{"formula": "α-cristobalite SiO2(101) with 4.9 single silanols per nm²", "case": "reaction O-SiH2(NHtBu)* + MeOH → O-SiH2(OMe)* + tBuNH2 (co-reactant's ligand exchange; following O-H* + SiH2(NHtBu)2 → O-SiH2(NHtBu)* + tBuNH2; the grafted Si is bonded to one O of the surface), 1.63 nm² cell", "xc": "HSE06-D3(BJ)//r2SCAN+rVV10", "remark": "not checked against measurements; the by-product is still bonded", "reaction energy ΔEr before product desorption, referenced to the separated reactants [eV]": -0.30, "desorption energy of the gas-phase product [eV]": 0.24}
{"formula": "monoclinic HfO2", "sg": "P2_1/c", "case": "La-Li pair (La_Hf–Li_i), charge-state-specific ground-state geometry", "xc": "HSE06 hybrid DFT", "remark": "the supercell may bias an open shell's anisotropy; not checked against measurements", "formation energy change ΔE_form at the VBM for defect charge +1 and a -1.5% hydrostatic change in cell volume [meV]": 361, "formation energy change ΔE_form at the VBM for defect charge +1 and a +1.5% hydrostatic change in cell volume [meV]": -406, "strain-induced shift in formation energy under -2% in-plane biaxial strain on (001), q = +1, EF = E_VBM [meV]": 437, "strain-induced shift in formation energy under +2% in-plane biaxial strain on (001), q = +1, EF = E_VBM [meV]": -514, "ΔEf (q = +1, EF = E_VBM) at -1% strain under uniaxial stress along [100] [meV]": 55, "ΔEf (q = +1, EF = E_VBM) at +1% strain under uniaxial stress along [100] [meV]": -70}